DFT results

| Formula | Space group | System | Method | Computed band gap Eg [eV] |
|---|---|---|---|---|
| Ti3Ir2NiIn2Al | - | (010) film, about 13 Å thick (on the ordered crystal's own axes), with Mg for the outermost In | DFT-PBEsol | 0.0 |
| Y3RhIn2Al3 | P-62m, #189 | - | MGGAC | 0.0 |
| La3NPSb | P21/m | (001) surface, 9.2 Å film | DFT-HSE06 | 0.4 |
| MoRu2Ni2(110) | I4mm, #107 | 5.5 Å thick film | HISS | 0.0 |